| Formula | Space group | Method | Remark | Result |
|---|---|---|---|---|
| CaO12Rh2Sr7 | R32 | HSE06 hybrid DFT | - | calculated lowest direct bandgap 1.48 eV |
| BiFrPb | Imm2 | r²SCAN+rVV10 | - | energy offset between the first and second valence bands 0.42 eV |
| AuCa2N | R-3m | r2SCAN meta-GGA | - | zz component of the Ca electric-field-gradient tensor in its principal axis system 1.63 ×10²¹ V/m²; asymmetry parameter η of the Ca EFG tensor 0.00; Ca NQCC (absolute value) 1.60 MHz; highest nuclear quadrupole resonance frequency of calcium 0.344 MHz; zz component of the N electric-field-gradient tensor in its principal axis system 1.58 ×10²¹ V/m²; asymmetry parameter η of the N EFG tensor 0.00 |
| BiNi2O6Sm | R3 | HSE06 hybrid DFT | 4f moments left out | largest unsigned sphere-projected magnetic moment among nickel sites 1.69 μ_B |
| AuFr5O2Po | P4/mmm | r²SCAN+rVV10 | - | zz component of the Po electric-field-gradient tensor in its principal axis system 2.53 ×10²¹ V/m²; asymmetry parameter η of the Po EFG tensor 0.00; zz component of the O electric-field-gradient tensor in its principal axis system 11.0 ×10²¹ V/m²; asymmetry parameter η of the O EFG tensor 0.00; O NQCC (absolute value) 6.80 MHz; highest nuclear quadrupole resonance frequency of oxygen 2.04 MHz |
| Cr4InNaS8 | F-43m | r2SCAN meta-GGA | - | magnetisation μ0M 0.51 T |
| Ca2O6RhZn | P21/c | r²SCAN shifted to the HSE06 gap | - | index of refraction at 589 nm along a principal axis tilted 8° from b 2.55; refractive index at 589 nm nearly parallel to a* 2.82; n at 589 nm along the indicatrix axis 8° from the crystallographic c axis 2.89 |
| Ba2RhHfO6 | Fm-3m | r2SCAN meta-GGA | - | highest nuclear quadrupole resonance frequency of oxygen 1.48 MHz |
| C20H22MnN12O4 | P-1 | r²SCAN+rVV10 | - | μ_Mn 4.24 μ_B |
| AgIn4Ti2 | I4/mmm | r2SCAN meta-GGA | - | ΔEf -0.13 eV/atom |
| As3Ca2CuZn2 | P63/mmc | r2SCAN meta-GGA | - | number of 3d electrons per copper atom in filled states 9.8; centre of gravity of the occupied Cu 3d states with respect to the top of the valence band -3.41 eV; number of 3d electrons per zinc atom in filled states 10; centre of gravity of the occupied Zn 3d states with respect to the top of the valence band -8.03 eV; number of 4s electrons per arsenic atom in filled states 1.8; centre of gravity of the occupied As 4s states with respect to the top of the valence band -11.64 eV |
| Cl2RbTl | P4/mmm | HSE06 hybrid DFT | - | calculated electronic band gap 3.00 eV |